{"compound": "tetragonal HgBeSi₂N₄ (101)", "space_group": "I-4, no. 82", "method": "r²SCAN", "remark": "may be polar", "surface energy [J/m2]": 1.65}
{"compound": "orthorhombic CaGa₂B₂O₇ (111)", "space_group": "Cmcm, no. 63", "method": "r²SCAN", "surface energy [J/m2]": 1.03}
{"compound": "monoclinic Hf₅NbN₆ (131)", "space_group": "C2/m, no. 12", "method": "r²SCAN", "surface energy [J/m2]": 1.59}
{"compound": "tetragonal Ba₇CaW₈O₃₂ (103)", "space_group": "I-4, no. 82", "method": "r²SCAN", "surface energy [J/m2]": 0.57}
{"compound": "Mg2Fe2ZrTi(PO4)6", "space_group": "R3", "system": "(2-1-16) surface", "method": "r2SCAN+U", "remark": "perhaps lowered by a distortion", "surface energy [J/m2]": 0.82}
{"compound": "LaSb", "space_group": "P4/mmm", "system": "(102) surface", "method": "r2SCAN+rVV10", "surface energy [J/m2]": 0.78}
{"compound": "orthorhombic ScNiZn (130)", "space_group": "Cmcm, no. 63", "system": "no spin", "method": "r2SCAN+rVV10", "surface energy [J/m2]": 1.70}
{"compound": "tetragonal SrZnBi₂ (102)", "space_group": "I4/mmm, no. 139", "method": "GGA-PBEsol", "surface energy [J/m2]": 0.53}
{"compound": "Y2O2(TeO3)", "space_group": "P21/c", "system": "(100) surface", "method": "r²SCAN", "surface energy [J/m2]": 0.55}
{"compound": "spinel CdCr2O4", "space_group": "Fd-3m", "system": "(211) surface", "method": "r²SCAN", "remark": "may be polar", "surface energy [J/m2]": 1.87}
{"compound": "ScNi3", "space_group": "Pm-3m", "system": "(221) surface", "method": "r²SCAN", "surface energy [J/m2]": 2.12}
{"compound": "tetragonal MnCo₂Ga₃ (110)", "space_group": "P4/mmm, no. 123", "method": "r²SCAN", "surface energy [J/m2]": 1.47}
{"compound": "monoclinic La₂Ir₂Si (110)", "space_group": "C2/c, no. 15", "method": "LDA", "surface energy [J/m2]": 1.27}
{"compound": "triclinic Tl₃GeTe₃ (010)", "space_group": "P-1, no. 2", "method": "r2SCAN+rVV10", "surface energy [J/m2]": 0.32}
{"compound": "Cu8Ga", "space_group": "I4/mmm", "system": "(301) surface", "method": "r2SCAN+rVV10", "surface energy [J/m2]": 1.72}
{"compound": "tetragonal Pd₅SnP (100)", "space_group": "P4/mmm, no. 123", "method": "r²SCAN", "surface energy [J/m2]": 1.29}